{"compound": "β-Si3N4(0001) surface with 6.0 NH2 groups and 6.0 NH groups per nm²", "system": "etch step (*N)2(*NH)Zr(NH2) + HCl(g) → (*N)2(*NH)ZrCl + NH3(g) (HCl replacing NH2; Zr in place of the reacting Si atom; the site also has a dative bond to *NH), simulation box with 1.50 nm² in-plane area", "method": "r2SCAN+rVV10", "r(Zr–Cl) (newly formed bond, product) [Å]": 2.47}